Simulation summary

1. P_Si at a Si dangling-bond site backed by three O atoms near the SiO2/4H-SiC{0001} interface, 4.6 Å into the amorphous SiO2 from interface 1, the Si face (0001) of 4H-SiC against SiO2: TASK (remark: one site in one model; shallow levels aren't counted) stable charge state q for all Fermi levels in the 4H-SiC gap 0.00 e